PBE0 predicts that In2AlSbAs2 in I-4m2 has a calculated direct band gap of 1.003 eV.

PBEsol predicts that SrTiO3 in P63/mmc has a hole eff. mass (directional harmonic avg.) of 1.472 mₑ.

rev-vdW-DF2 gives B2NAs in C2/m a ρ_calc of 4.196 g/cc, an avg. NN distance rNN of 1.634 Å, an a-axis length of 13.08 Å, a unit-cell parameter b of 2.615 Å, a c-axis lattice parameter of 5.370 Å and a lattice angle β of the conventional cell of 107.7 °.

PET-MAD-S 1.6 (machine-learned potential) gives Li2NbO6Ta in R-3, no. 148 (uniaxially strained by -1.5% along [11-20]) a strain energy of 1.601 meV/atom and a uniaxial stress σ (positive in tension) of -3.224 GPa.